Calculated properties

According to GGA-PBEsol, N impurity in the Σ27 (115)/[1-10] symmetrical tilt grain boundary of fcc Cu (1.00 nm² per solute atom) (remark: the same calculation in r2SCAN missed its lab check) has a segregation energy at the most stable site, relative to an interstitial site in bulk Cu (negative = favorable segregation) of -0.62 eV.